Computed values

Crystal, System, Method, Remark, Result
"amorphous Si2N2O with 1.7 NH2, 3.4 OH and 3.4 NH per nm²", "reaction N-H* + Ge2H6 → N-GeH2(GeH3)* + H2, 1.18 nm² cell", r2SCAN+rVV10, one patch of a glass that a learned potential made; the slab has a lower form, Bader charge of the reacting N atom at the transition state -1.51 e; Bader charge of the reacting Ge atom at the transition state 1.11 e
amorphous Si3N4 with 4.3 NH2 and 4.3 NH per nm², "reaction N-H* + Ru(EtCp)2 → N-Ru(EtCp)* + EtCpH (Ru(EtCp)2 = bis(ethylcyclopentadienyl)ruthenium) at a full inhibitor layer of butylamine (bound by BuNH2 → C4H11N*; 1.7 per nm²), less one molecule per cell,, 1.16 nm² cell", r2SCAN+rVV10, an unconfirmed saddle; one patch of a glass that a learned potential made; the slab has a lower form, Bader charge of the reacting N atom at the transition state -1.60 e; Bader charge of the reacting H atom at the transition state 0.33 e; Bader charge of the reacting Ru atom at the transition state 0.83 e; Bader charge of the reacting C atom at the transition state -0.17 e